DFT results

PBE gives an In substitutional on Si (next to 3 C) in trigonal GeSi3C3Sn (P3m1) (on 1 of 12 sublattice sites) (remark: doubtful: it includes the strain energy of another functional's geometry) a substitution energy of -0.09 eV. PBE+D3(BJ) predicts that a P substitutional on Te in rhombohedral Sb2Se2Te (R3m) (on 1 of 7 sublattice sites) has a substitution energy of 0.93 eV. r2SCAN gives a N substitutional on S in cubic ZnS (on 1 of 16 sublattice sites) (remark: doubtful) a substitution energy of 3.42 eV. PBE+D3(BJ) predicts that Al substituting for Ga in In3GaSe2S2 (P3m1) (under -3% of biaxial strain in the (0001) plane, 1 in 4) has a substitution energy of -0.22 eV. PBEsol predicts that a substitutional Ag atom in fcc Cu (on 1 of 27 sublattice sites) has a substitution energy of 0.45 eV. PBE gives a Sn substitutional on In in tetragonal Al2GaInN4 (P-42m) (on 1 of 4 sublattice sites) a substitution energy of 1.20 eV. PET-OMat-S (machine-learned potential) gives Zr substituting for Ti in half-Heusler TiNiSn (F-43m) (1 in 8) a substitution energy of -0.30 eV. PBE+rVV10L gives a Se substitutional on N (next to 2 Hf and 4 Ti) in tetragonal TiHf3C2N2 (P4mm) (on 1 of 8 sublattice sites) (remark: doubtful: it includes the strain energy of another functional's geometry) a substitution energy of 2.86 eV. PBEsol gives Na substituting for Hf in HfZrCN (R3m) (1 in 7) a substitution energy of 4.50 eV. PBE predicts that an In substitutional on Cu in rhombohedral ZnCuSe2 (R3m) (on 1 of 7 sublattice sites) has a substitution energy of -1.54 eV. SevenNet-l3i5 (machine-learned potential) predicts that C substituting for P (next to 6 Al) in ScAl2P3 (P-6m2) (1 in 12) has a substitution energy of 2.58 eV. PBE gives a P substitutional on Se (next to 2 Hf and 1 Pt) in monoclinic PtHfS2Se2 (Pm) (on 1 of 8 sublattice sites) (remark: doubtful: it includes the strain energy of another functional's geometry) a substitution energy of 1.65 eV. PET-OMAD-S (machine-learned potential) predicts that a Se substitutional on Sb in rhombohedral AlInPSb (R3m) (on 1 of 7 sublattice sites) has a substitution energy of -1.24 eV. PBEsol+D3(BJ) predicts that Se substituting for Sb in GaAlSbAs (R3m) (1 in 7) (remark: doubtful: it includes the strain energy of another functional's geometry) has a substitution energy of -0.23 eV. PBE gives an O substitutional on H in trigonal Ga2BaH2 (P-3m1) (on 1 of 12 sublattice sites) a substitution energy of -2.86 eV. PBE gives Sb substituting for S (site 3 of 5) in Zn6S5Se (P3m1) (1 in 20) a substitution energy of 2.92 eV.